Computed values

At the r²SCAN level, CrMn2As3 in P2/m shows a magnetic polarization J of 1.18 T and a spin polarisation at the Fermi level of 27 %.
At the r²SCAN level, ZnNiAc in P-6m2 shows a bare plasma frequency ωpl of 4.89 eV, a root-mean-square Fermi velocity of 6.00 ×10⁵ m/s, a figure of merit ρ0λ of 12.7 ×10⁻¹⁶ Ω m², a plasma frequency along the direction where it is lowest of 4.08 eV, a maximum Drude plasma frequency of 5.24 eV and a figure of merit ρλ along the optimal transport axis of 11.3 ×10⁻¹⁶ Ω m².
At the HSE06 level, CrCo2Si Heusler alloy shows a theoretical band gap of 0.0 eV.
According to r2SCAN+rVV10, Gd2BaCl8 in C2/m has a ΔEf of -2.8 eV atom⁻¹.